Calculated properties

hydroxylated (-111) surface of monoclinic HfO2 with 2.3 terminal and 2.3 bridging OH groups per nm², C atom (bonded to H and 2 C; one of 3 alike) of intact adsorbed pyridine, surface coverage 0.76 nm⁻² | PBEsol ΔSCF on r2SCAN+rVV10 geometries (remark: not checked against measurements) | core-level C 1s binding-energy shift (relative to C bonded to H and 2 C in gaseous pyridine, a mean over 3 such atoms) -0.09 eV
α-Al2O3 (R-3c, #167), (F_O + Cl_O) complex, charge +1, spin 1/2, about C1 symmetry, nucleus: Al with 5 O at 1.80 to 2.20 Å, with the most spin | DD-PBE0 on HSE06 geometries (remark: this charge is never the stable one; the isotropic part lacks core polarization) | isotropic ²⁷Al hyperfine coupling a 644 MHz | axial ²⁷Al hyperfine coupling b (A∥ = a + 2b) 26.6 MHz
polar orthorhombic (Pca21) ZrO2 with S on 3.12% of the anion sites, stress-free, Zr32O62S2 cell, uniform polarization reversal through the tetragonal structure | r2SCAN meta-GGA (remark: the same calculation in r2SCAN+rVV10 missed its lab check; the tetragonal structure is distorted; real films switch at far lower fields) | intrinsic coercive field from the path's steepest slope (forward) 14.6 MV/cm | intrinsic coercive field from the path's steepest slope (backward) 16.9 MV/cm
Si-rich hydrogenated amorphous silicon nitride (a-SiN:H, 13 at.% H, Si52N56H16 supercell), reaction Si-H + H2 → Si-H + H2 of one molecule with one Si-H bond, for a single site chosen for its low-energy product, bond length 1.48 Å, the Si under attack bound to 2 H and 2 N and the departing H to 1 Si | r2SCAN+rVV10 (remark: the glass is a bond-switching model; other bonds change too) | zero-point correction to the transition-state energy (relative to the free gas and the empty glass) 0.09 eV
Al(CH3)2Cl + TiCl4 → Al(CH3)Cl2 + Ti(CH3)Cl3 (gas-phase ligand exchange) | transition-state theory with Eckart tunneling on CCSD(T)//ωB97X-D3(BJ) (remark: not checked against measurements; part of the path wasn't followed, so the barrier may be higher; overstated, as the saddle lies below the reactants; its basis overbinds saddles with such heavy atoms, so the barrier is probably too low) | log10 of the rate constant in cm³ molecule⁻¹ s⁻¹ (100 °C, high-pressure limit) -15.4 | log10 of the rate constant in cm³ molecule⁻¹ s⁻¹ (200 °C, high-pressure limit) -15.3 | log10 of the rate constant in cm³ molecule⁻¹ s⁻¹ (300 °C, high-pressure limit) -15.1 | log10 of the rate constant in cm³ molecule⁻¹ s⁻¹ (400 °C, high-pressure limit) -15.0
magnesium on the scandium sublattice at the (113)[1-10] symmetric tilt CSL boundary (Σ = 11) in the L1_2 phase of Al3Sc, area per solute atom of 1.11 nm² | r2SCAN meta-GGA (remark: not checked against measurements) | segregation energy from a substitutional site in bulk Al3Sc (negative if bound) (most stable site) -0.67 eV
F⁻/NH4⁺ attack on the Si–O bond of Si(NH2)3–OSiH3 (SiON cluster model) in water, associative mechanism, 3 additional explicit waters, preformed etchant complex at 1 mol/L | r2SCAN-D4/SMD//B3LYP-D4 (remark: this method missed its lab check) | Gibbs energy of the reactant complex relative to the separated reactants (25 °C) 25.0 kJ/mol | Gibbs energy of the first transition state relative to the separated reactants (Si-O forms and H transfer, 25 °C) 53.3 kJ/mol | Gibbs energy of the first intermediate relative to the separated reactants (adduct, 25 °C) -10.4 kJ/mol | Gibbs energy of the second transition state relative to the separated reactants (H transfer, 25 °C) -4.0 kJ/mol | Gibbs energy of the second intermediate relative to the separated reactants (adduct, 25 °C) -28.3 kJ/mol | Gibbs energy of the third transition state relative to the separated reactants (Si-F forms, 25 °C) 18.4 kJ/mol
the gas-phase protolysis TaH2(CH3O)3 + H2 → TaH3(CH3O)2 + CH3OH | transition-state theory with Eckart tunneling on PBE0-D3(BJ)//ωB97X-D3(BJ) (remark: the same calculation in ωB97M-V missed its lab check on rates) | log10 of the rate constant in cm³ molecule⁻¹ s⁻¹ (100 °C, high-pressure limit) -27.5 | log10 of the rate constant in cm³ molecule⁻¹ s⁻¹ (200 °C, high-pressure limit) -24.3 | log10 of the rate constant in cm³ molecule⁻¹ s⁻¹ (300 °C, high-pressure limit) -22.2 | log10 of the rate constant in cm³ molecule⁻¹ s⁻¹ (400 °C, high-pressure limit) -20.7
inward diffusion of Cl at the Ni-terminated δ-Ni2Si(100) surface, axes b < a < c, 1.9 Cl atoms/nm², from its most stable site on the surface to that 2.15 to 4.3 Å deep | RPBE + harmonic transition-state theory on rescaled rev-vdW-DF2 geometries and vibrations (remark: not checked against measurements; a whole plane shifted sideways, so it may depend on the slab's size; the saddle leads to a state with a displaced host atom) | log10 of the rate constant in s⁻¹ (200 °C) -66.3 | log10 of the rate constant in s⁻¹ (300 °C) -52.6 | log10 of the rate constant in s⁻¹ (400 °C) -42.9
bulk diffusion of Hf in fcc Rh | GGA-PBEsol (remark: the same calculation in r2SCAN missed its lab check) | energy of the substitutional Hf above the most stable state of Hf there 0.00 eV | energy of the pair of substitutional Hf and a vacancy on Rh sites above the most stable state of Hf there 1.91 eV
TaCl5 adsorbed on a bare GaAs(110) slab, not dissociated, surface concentration 0.74E14 cm-2 | rev-vdW-DF2//r2SCAN+rVV10 (remark: the same calculation in r2SCAN+rVV10 missed its lab check) | adsorption energy (negative if bound) -1.30 eV
Cu (Fm-3m, #225), A-type step on the (111) surface, no reconstruction, monolayer-high | r2SCAN+rVV10 on rescaled PBEsol geometries (remark: not checked against measurements; not resolved from the numerical error) | step-step repulsion coefficient A (in an energy per length of A/w² for terraces of width w) -38 meV Å